Simulation summary

We ran r²SCAN on Mn at the Ta position in ferroelectric LiTaO₃ [R3c] (remark: this charge state isn't settled) and found that its distance from the Mn atom to its nearest neighbour, O (charge +1) is 1.70 Å and its displacement of the Mn atom from the lattice site (charge +1) is 0.07 Å.